When a gain peak (mostly the O-H stretch of OH bonded to three Al) in the infrared difference spectrum (after less before, reacting groups only, field normal to the surface, 20 cm-1 line width) of the step O-H* + HfCl4 → O-HfCl3* + HCl on hydroxylated α-Al2O3(1-102) surface with 4.1 terminal and 4.1 bridging OH groups per nm² (1.2 nm² per periodic cell) is calculated with r2SCAN+rVV10 (remark: such values missed their lab check in r2SCAN+rVV10; the product may have lower forms), the harmonic frequency is 3761 cm⁻¹.
We ran harmonic transition-state theory on optB88-vdW//rev-vdW-DF2 on the reaction Rh(acac)(CO)2* + O* → Rh(acac)(CO)* + CO2* on Rh(211) precovered with 7.9 O per nm² (1.78 nm² cell, acac: acetylacetonate) (remark: the same calculation in rev-vdW-DF2 missed its lab check on clean surfaces' barriers; the surface itself rearranges; the layer rearranges into a higher form than its reference, and a lower one may exist; the barrier may be too high, as the path starts above the reactants' lowest state; the barrier may be too low, as DFT didn't follow the whole path; DFT didn't follow the whole path; may be too fast, as any rise to the separated fragments isn't counted) and found that its log10(kf/s⁻¹) at 200 °C, per site at unit coverages is -14.1, its log10(kf/s⁻¹) at 300 °C, per site at unit coverages is -9.5 and its log10(kf/s⁻¹) at 400 °C, per site at unit coverages is -6.2.
We ran r²SCAN on Zn diffusion along the coincidence interface of Ru(0001) with Si-terminated 3C-SiC(111) (4:3 heterointerface supercell, azimuthal angle 30°, misfit strain of 1.4% and 1.4% accommodated in SiC) (remark: this method missed its lab check; an idealized interface) and found that its substitutional zinc energy relative to the most stable zinc state there is 0.00 eV, its energy of the Zn–vacancy complex on Ru sites above the most stable Zn configuration there is 1.84 eV and its interstitial or interstitialcy Zn defect energy, with the most stable Zn state there as zero is 3.18 eV.
We ran r²SCAN on the recoil ejection of O from the surface of (0001) surface of ruthenium, initially bare, with 1.3 oxygen atoms added per square nanometer (0.76 nm² slab at 0 K, outermost O launched along the outward normal, 3 bonds to substrate Ru) and found that its mean O-Ru bond length between it and the substrate before the kick is 1.99 Å, its Bader partial charge on the recoil oxygen atom before it is kicked is -0.86 e and its average Bader charge on the bonded Ru neighbours prior to recoil is 0.22 e.
We ran r2SCAN ΔSCF on the nearest metal to an H on metal at an O vacancy holding one H (charge +1) in non-crystalline In–Ga–Zn oxide with [In]:[Ga]:[Zn] = 2:1:3 (remark: not checked against measurements; a learned potential made the glass; without the cell's charged background, about 0.2 eV higher per unit of positive charge; some sites include a lasting rearrangement of the glass) and found that its mean shift in In 3d core-electron binding energy (ΔCEBE) across 7 sites where the atom is indium, measured from that element's average in the defect-free film is 0.18 eV, its lowest shift in In 3d core-electron binding energy (ΔCEBE) among 7 indium sites, measured from the indium mean in the defect-free film is -0.24 eV, its In 3d core-level binding energy shift relative to the In average in the defect-free film (maximum over 7 sites where the atom is In) is 0.55 eV, its mean In 3d binding-energy shift of the 4 sites coordinated by 4 O and 1 H, referenced to the mean for In in the defect-free film is 0.29 eV, its mean In 3d binding-energy shift of the 3 sites coordinated by 5 O and 1 H, referenced to the mean for In in the defect-free film is 0.04 eV and its mean shift in Zn 2p core-electron binding energy (ΔCEBE) across 10 sites where the atom is zinc, measured from that element's average in the defect-free film is 0.32 eV.
When the gas-phase ligand exchange SnCl2 + Si(CH3)3(N(CH3)2) → Sn(N(CH3)2)Cl + SiCl(CH3)3 is calculated with PW6B95-D3(BJ)//ωB97X-D3(BJ) (remark: not checked against measurements), the Δ‡H at 298 K (singlet PES, referenced to separated reactants) is 49.5 kJ/mol.
When La-doped orthorhombic Pbcn HfO2 with 6.25% of cation sites doped and charge-compensating O vacancies on 1.56% of O sites (in-plane lattice fixed to the polar phase's (001) plane at -3% biaxial strain, most stable orientation of this phase, one Hf30La2O63 special quasirandom structure) is calculated with HSE06 on r2SCAN+rVV10 geometries (remark: not checked against measurements), the total energy relative to the ferroelectric orthorhombic (Pca2_1) film is -50.8 meV per formula unit.
We ran r²SCAN on a Ga atom (bonded to 4 O and 1 H; to 4 O without the defect; 1.95 Å from the defect) at an O vacancy with one H 2.9 Å away (charge -1; as H on metal; the missing O was bonded to 3 In; the metals nearest to the vacant site are In at 1.9 Å, In at 1.9 Å, In at 2.0 Å, Zn at 2.9 Å and Ga at 3.5 Å) in a-InGaZnO4 (cooling rate 3 K/ps) (remark: such values missed their lab check; a learned potential made the glass; metals trap two of the electrons, and in HSE06 such forms are almost never as stable as charge +1; includes a lasting rearrangement of the glass) and found that its nuclear quadrupole coupling constant C_Q of ⁷¹Ga is 6.0 MHz and its EFG tensor asymmetry is 0.39.
We ran r2SCAN on r2SCAN+rVV10 geometries on the reaction Si-O + H2S → Si-SH + H-O of one molecule with one Si-O bond in BPSG (Si28B6P4O75 model, Si:B:P = 14:3:2) (minimum over the sampled bonds of this type) (remark: barely checked against measurements; the glass is a bond-switching model; probably about 0.2 eV too low, to judge by coupled cluster on molecules; includes a lasting rearrangement of the glass) and found that its transition state energy ETS (referenced to the free gas and pristine glass) is 1.35 eV.
We ran PBEsol ΔSCF on r2SCAN+rVV10 geometries on an O atom (in C5CrO5; bonded to C; O-C 1.15 Å) of the adsorbed product of the step Cr(CO)6 → Cr(CO)5* + CO on monoclinic HfO2(-111) hydroxylated to 2.3 bridged and 2.3 terminal OH groups/nm² (surface coverage 0.76 nm⁻²) (remark: not checked against measurements; the product may have lower forms; less sure, as electrons probably drifted into a level that the hole pulls down) and found that its EB(O 1s) − EB(O 1s, O bonded to C in Cr(CO)6 gas) is -1.84 eV.
When a Zn atom (bonded to 5 O at 2.00 to 2.21 Å) in amorphous Ga-Zn mixed oxide with a molar Ga-to-Zn ratio of 1:5 (no defects, quench #3) is calculated with r²SCAN (remark: such values missed their lab check; a learned potential made the glass), the ⁶⁷Zn NMR quadrupolar coupling parameter C_Q is 16.1 MHz and the EFG tensor asymmetry is 0.70.
When an ordered monolayer of the amine C6H7N (R-NH2 → RNH2*, R = phenyl) on clean W(110) (coverage 3.54 molecules nm⁻², 1 per surface cell) is calculated with optB88-vdW on rev-vdW-DF2 geometries (remark: this kind of calculation missed its lab check; such changes were mostly too negative; noisy by about 0.05 eV; a ring has leant over, and binds through its carbons), the overlayer-induced change in work function ΔW is -1.88 eV.